DFT results

## AgAu$_{2}$ (space group #70), substitutional magnesium impurity at the silver site (Mg$_{\mathrm{Ag}}$), on 1 of 8 sublattice sites
r2SCAN results
density of states within about 0.4 eV of the Fermi level: 0.280 states/eV per atom

## Ga$_{4}$Pd$_{3}$IrLa$_{2}$ (space group #115)
PBEsol results
density of states within about 0.4 eV of the Fermi level: 0.638 states/eV per atom

## D019 WCo3 (space group P63/mmc)
optPBE-vdW results
density of states within about 0.4 eV of the Fermi level: 0.866 states/eV per atom
spin polarisation near the Fermi level: -6.40 %
largest spin moment on one atom: 0.361 μB

## TaYN$_{2}$ (space group #194), substitutional lutetium impurity at the yttrium site (Lu$_{\mathrm{Y}}$), on 1 of 8 sublattice sites
HSE06 results
density of states within about 0.4 eV of the Fermi level: 0.023 states/eV per atom

## NbMo$_{2}$TiC$_{4}$ (space group #2), neutral niobium antisite on the molybdenum site (Nb$_{\mathrm{Mo}}$), supercell of 32 atoms
HSE06 results
density of states within about 0.4 eV of the Fermi level: 0.226 states/eV per atom

## ScY$_{2}$Mg (space group #99), neutral yttrium vacancy defect (Vac$_{\mathrm{Y}}$) (next to 4 Sc and 8 Y), supercell of 32 atoms
HISS results
density of states within about 0.4 eV of the Fermi level: 1.011 states/eV per atom

## InAu$_{4}$P$_{10}$ (space group #160), neutral gold vacancy defect (Vac$_{\mathrm{Au}}$) (3-fold site), supercell of 30 atoms
r2SCAN results
density of states within about 0.4 eV of the Fermi level: 0.294 states/eV per atom

## SnZnAgZr (space group #47), substitutional tantalum impurity at the zirconium site (Ta$_{\mathrm{Zr}}$), on 1 of 8 sublattice sites
HSE12 results
density of states within about 0.4 eV of the Fermi level: 0.267 states/eV per atom